When an O atom (neighbours Ga at 1.91 Å (which has 5 O), In at 2.16 Å (4 O), In at 2.20 Å (5 O); 4.4 Å from the defect) at an O vacancy holding one H (charge 0; as H on metal; the missing O was bonded to 1 In, 1 Ga and 1 Zn; nearest metals Ga at 1.8 Å, Zn at 2.1 Å, In at 2.5 Å, Zn at 2.7 Å and Zn at 3.2 Å) in amorphous InGaZnO₄ is calculated with HSE06 on r2SCAN geometries (remark: a learned potential made the glass; it may ionize in a larger cell; this form is never the stable one in HSE06), the s-orbital spin population in the atom's PAW sphere is 0.007 electrons and the n_p↑ − n_p↓ within the atomic PAW sphere is 0.069 electrons.